Hf₅Ru₆Sn [Immm], Sc at the Hf position (Sc_Hf) (site 2 of 3), doped with 5% scandium by DFT-r2SCAN -> electronic density of states near the Fermi level (within about 0.4 eV) 0.138 states/eV per atom